First-principles data

[r2SCAN+U] GdV0.25Ti0.75O3 [Pnma], chemically disordered alloy: average volume per atom = 11.8 A^3/atom
[DFT (r2SCAN)] Gd0.375Y0.625TaO4 [C2/c], chemically disordered alloy: formation energy per atom = -3.54 eV per atom